DFT results

Q: What does r2SCAN give for hexagonal YInO₃ (#185)?
A: The flatness of the equilibrium shape is 1 and the mean surface energy of the equilibrium shape is 1.24 J/m².

Task: estimate the r2SCAN+rVV10 result for CaZrV₂O₈ (#119).
Answer: flatness of the equilibrium shape 1, share of the equilibrium shape on its main form of face 73 %, mean surface energy of the equilibrium shape 0.91 J/m², formation energy of a 5 nm particle -3.001 eV per atom and sphericity of the equilibrium shape 0.82

Task: estimate the r2SCAN+rVV10 result for Zn₄Se₃S (#160).
Answer: flatness of the equilibrium shape 1, mean surface energy of the equilibrium shape 0.569 J/m² and sphericity of the equilibrium shape 0.90

Task: estimate the r2SCAN+rVV10 result for Cd₄ZnS₅ (#160).
Answer: flatness of the equilibrium shape 1 and mean surface energy of the equilibrium shape 0.561 J/m²

Q: What does r2SCAN+rVV10 give for Zn₃Al₂Se₆ (#5)?
A: The flatness of the equilibrium shape is 1.14.

Task: estimate the r2SCAN result for BiNiO₄ (#109) (remark: with most of the surface rearranged).
Answer: flatness of the equilibrium shape 1

Task: estimate the r2SCAN+rVV10 result for Cs2NbSCl5 (I4mm).
Answer: flatness of the equilibrium shape 1

Q: What does r2SCAN+rVV10 give for CsCu₂NbTe₄ (#33)?
A: The flatness of the equilibrium shape is 2.09, the share of the equilibrium shape on its main form of face is 43 %, the mean surface energy of the equilibrium shape is 0.344 J/m² and the formation energy of a 5 nm particle is -0.486 eV per atom.

Task: estimate the r2SCAN+rVV10 result for ZnIn₄P₄S (#160).
Answer: flatness of the equilibrium shape 1 and mean surface energy of the equilibrium shape 0.79 J/m²

Task: estimate the r2SCAN+rVV10 result for Fe₂(C₂O₄)(HPO₄)₂·2H₂O (#2).
Answer: flatness of the equilibrium shape 1.82, share of the equilibrium shape on its main form of face 38 %, mean surface energy of the equilibrium shape 0.44 J/m² and formation energy of a 5 nm particle -1.550 eV per atom

Task: estimate the r2SCAN+rVV10 result for Ag₂HfSe₂S (#36) (remark: with most of the surface rearranged).
Answer: flatness of the equilibrium shape 1.8, share of the equilibrium shape on its main form of face 44 % and mean surface energy of the equilibrium shape 0.379 J/m²

Q: What does r2SCAN+rVV10 give for HgBeSe₂ (#33)?
A: The flatness of the equilibrium shape is 1.01, the mean surface energy of the equilibrium shape is 0.468 J/m² and the formation energy of a 5 nm particle is -0.480 eV per atom.